Rh₃Ti₅ in #123; PET-OMat-S (machine-learned potential); heat of formation -0.6 eV atom⁻¹
AsC₂SiTa₄ in #187; HISS+SOC; average DOS within approximately ±0.2 eV of the Fermi level 0.172 states/eV per atom
ReS₄Sn in #8; optB88-vdW; average DOS within approximately ±0.2 eV of the Fermi level 0.220 states/eV per atom
CSi₃ in #156; SOGGA; volume 14 A^3/atom
AlGa₅P₄Sb₂ in #25, ε_biax = +1.5% in the (001) plane, all other strains zero; r2SCAN (remark: without LO-TO splitting); highest optical phonon frequency at Γ 397 1/cm
CuGaHg₂SSe₂Te in #1; PET-OMat-S (machine-learned potential); volume 27 A^3/atom
Zr2Ti3Ir in R-3m; optB88-vdW (remark: doubtful: it includes the strain energy of another functional's geometry); heat of formation -0.5 eV atom⁻¹
C₂MoSc₂ in #15; optB88-vdW; average DOS within approximately ±0.2 eV of the Fermi level 0.553 states/eV per atom
PtRu₂ in #139; r2SCAN+rVV10; resistivity–mean free path product in the basal plane 4.382 10⁻¹⁶ Ω m²; c-axis resistivity–mean free path product 10.10 10⁻¹⁶ Ω m²
ordered AlAs₀.₇₅Sb₀.₂₅ in #115; r2SCAN+SOC; heat of formation -0.5 eV atom⁻¹
F₂Sr₂Te₂Zn in #115; TM; calculated Eg 2.0 eV
CuNi₄Rh₃ in #123; LDA; average DOS within approximately ±0.2 eV of the Fermi level 1.831 states/eV per atom; largest local magnetic moment (spin contribution) 0.000 μ_B
ordered Ga₀.₅Al₀.₅Sb in #12; r2SCAN (remark: doubtful: the gap is so narrow that the bands may be inverted); average electron effective mass 0.17 mₑ
N₄RuTiW₂ in #25; HSE06 (remark: doubtful: it includes the strain energy of another functional's geometry); heat of formation -0.4 eV atom⁻¹
AlBNP in #156; SCAN; calculated Eg 1.7 eV
CaAg2In in P4/mmm; PBEsol; min. optical phonon freq. at Γ (imag. as negative) 43.66 1/cm
AlBeSe₄Tl in #82; PBEsol; elastic-constant Debye temperature TD 234.2 K
barium aluminum tantalate in #225; WC; average electron effective mass 0.86 mₑ
In3GaSe3S in R3m, at 3 GPa; LDA; volume 24 A^3/atom
Al₂As₃In₄NSb₂ in #6; PBEsol; compression modulus 59 GPa
BaCdIn₃ in #119; PET-MAD-S 1.6 (machine-learned potential); volume 29 A^3/atom
MgSi in Cmcm; HSE12s+SOC; volume 19 A^3/atom
Ba₂Ga₂O₅ in #12; r2SCAN; volume 15 A^3/atom
Ge₅Si in #119, (001) biaxial strain, ε = -0.8%; rSCAN; volume 22 A^3/atom